Simulation summary

Compound & Method & Remark & d(Mo–C) at the transition state for the bond being cleaved [Å] & ν$_{imag}$ of the transition state (magnitude, slab frozen) [1/cm] & net Bader charge of the adsorbate at the transition state [e] & ΔE$_{ZPE}$‡ for the forward reaction [eV] \\
\hline
the reaction MoCp(CO)2* → Mo(CO)2* + (Cp)* on Mo(110) & rev-vdW-DF2 & a much lower path may exist; DFT didn't follow the whole path & 2.86 & 57 & -2.62 & -0.16 \\